First-principles data

MnRu3 in No. 194, neutral Mn-site vacancy, Mn-rich regime by r²SCAN -> E_f 2.97 eV
ScSbSe3 in No. 62, neutral Sb-site vacancy, Sb-rich regime by r2SCAN+rVV10 -> E_f 2.45 eV
Ag2GeSe2S in No. 36, neutral Ag-site vacancy, Ag-rich regime by r2SCAN+rVV10 -> E_f 0.47 eV
AgCuZnSiTe4 in I-4, neutral Ag vacancy, Ag-rich by r2SCAN+rVV10 -> E_f -0.02 eV
LaThN2 in No. 166, neutral N-site vacancy, N-rich regime by r²SCAN -> E_f 4.08 eV
Cu2MgSiS4 in Pmn21, neutral S vacancy, S-rich by HSE -> E_f 3.15 eV
HoPtGa in No. 62, neutral Ho-site vacancy, Ho-rich regime by r²SCAN -> E_f 3.56 eV
LaPdSb2 in No. 129, neutral La-site vacancy, La-rich regime by r²SCAN -> E_f 4.44 eV
NiC2O4 in No. 14, neutral O-site vacancy, O-rich regime by r2SCAN+U -> E_f 4.93 eV
LiSiF5 in No. 2, neutral Si-site vacancy, Si-rich regime by r2SCAN+rVV10 -> E_f 17.65 eV
ordered Cd0.2Zn0.8Te in No. 82, neutral Zn-site vacancy, Zn-rich regime by r²SCAN -> E_f 2.61 eV
CaBe2N2 in No. 164, neutral N-site vacancy, N-rich regime by r²SCAN -> E_f 4.86 eV